At the transition-state theory on r2SCAN+rVV10 (no better than guessing on published processes) level, the initial uptake of bis(ethylcyclopentadienyl)ruthenium after the inhibitor butylphosphonic acid (100 Pa; a full layer wherever it stays) on TiN(111), with a full layer of O in the places of the next N, and H on one O in three versus methylated amorphous SiO2 (a model of SiOCH), with 2.8 Si-CH3 and 1.4 OH per nm² (precursor pressure at the surface 10 Pa) (remark: this method missed its lab check on sticking probabilities; first steps on ideal surfaces, not a film's selectivity; one patch of a glass that a learned potential made; the slab may have a lower form; this approach missed its lab check on selectivity; uptake on oxidised TiN is rough) shows a log₁₀ of the uptake-rate ratio of oxidized TiN to SiOCH at 250 °C of 1.9 and a log₁₀ of the uptake-rate ratio of oxidized TiN to SiOCH at 350 °C of 1.6.